the AgCoO2(11-20) surface in R-3m (7.1 Å film) was studied in r²SCAN, where its surface energy equals 1.70 J/m2.
Cd2ZnSSe2 in I-4m2 was studied in GGA-PBE, where its formation energy equals -0.66 eV/atom.
Si4Ge3C in P3m1 was studied in rSCAN (remark: doubtful: it includes the strain energy of another functional's geometry), where its formation energy equals 0.31 eV/atom.
Within GGA-PBE, a neutral Bi vacancy in Au2Bi in Fd-3m (24-atom cell) is found to have a density of states within about 0.4 eV of the Fermi level of 0.335 states/eV per atom.
HfZrS2Se2 in Cm was studied in PBE+D3(BJ), where its volume equals 23.0 Å³/atom.
Within GLLB-SC, Tl2SrPbI6 in C2/m (remark: doubtful) is found to have a hole mass (harmonic mean over directions) of 1.681 m_e.
P_{C} in a sheet of C (1.39% P) was studied in GGA-PBEsol (remark: doubtful), where its work function equals 4.26 eV.
Within rev-vdW-DF2, HfTiN2 in P4/mmm is found to have a formation energy of -2.01 eV/atom.
Within GGA-PBE, the FeCo2(0001) surface in P-3m1 (18.2 Å film) (remark: doubtful: it includes the strain energy of another functional's geometry) is found to have a surface energy of 2.47 J/m2.
As measured, TiO2 (rutile, P42/mnm) has a mean surface energy of 2.2 J/m² (anhydrous surface). Within GGA-PBEsol, the (010) surface of TiO2 in Pnma (3.7 Å film) is found to have a surface energy of 0.38 J/m2.
The (010) surface of SnGe4STe4 in Cm (8.4 Å film) was studied in LDA (remark: doubtful: it includes the strain energy of another functional's geometry), where its surface energy equals 0.41 J/m2.
Within PET-OMAD-S (machine-learned potential), Pt3Se4Te2 in C2/m (remark: doubtful: it relaxed to a cell whose proportions differ from the given one's by over 8%) is found to have a bulk modulus of 62 GPa.
Measurements on In (I4/mmm) find a mean surface energy of 0.63 J/m² (generally measured just below the melting point). Within GGA-PBE, the In(110) surface in Im-3m (10.8 Å film) is found to have a surface energy of 0.29 J/m2.
Within GGA-PBEsol, the CuAu-type NiPt(110) surface (9.5 Å film) is found to have a density of states within about 0.2 eV of the Fermi level of 1.546 states/eV per atom, a spin polarisation near the Fermi level of -57.23 % and a largest spin moment on one atom of 0.834 μB.
The (11-20) surface of BaMgC2O6 in R-3m (10.2 Å film) was studied in GGA-PBE, where its ionization energy equals 6.44 eV.
Within GGA-PBEsol, the Bi2O2Se(100) surface in I4/mmm (3.9 Å film) is found to have a mean distance to the nearest neighbour of 2.270 Å, a distance between the film's outermost nuclei of 1.977 Å and a shortest distance between two atoms of 2.101 Å.
Se_{F} in rutile NiF2 (under -0.8% of biaxial strain in the (001) plane, 1 in 16) was studied in r2SCAN+rVV10, where its net spin moment of the cell equals 1 μB and its largest spin moment on one atom equals 1.702 μB.
B_{N} in HfNb3C2N2 in P-6m2 (1 in 8) was studied in MACE-MPA-0 (machine-learned potential), where its substitution energy equals 1.29 eV.
Within LDA, the Cu2GaBSe4(100) surface in I-4 (10.8 Å film) is found to have an electron affinity of 5.26 eV.
Within SevenNet-0 (machine-learned potential), PdNiGeSi in Pmn21 (remark: doubtful: it relaxed to a cell whose proportions differ from the given one's by over 8%) is found to have a volume of 14.3 Å³/atom.
Within GGA-PBEsol, Mg3AsP in Cmme is found to have a formation energy of -0.46 eV/atom.
Within r2SCAN+D3(BJ), Hf3TiS8 in P2/m is found to have a formation energy of -1.81 eV/atom.
the AlBN2(11-20) surface in P3m1 (8.6 Å film) was studied in LDA, where its ionization energy equals 5.43 eV.
Within LDA, In_{Ag} (site 1 of 2) in 4H-Ag in P6_3/mmc (1 in 36) (remark: doubtful) is found to have a substitution energy of -0.60 eV.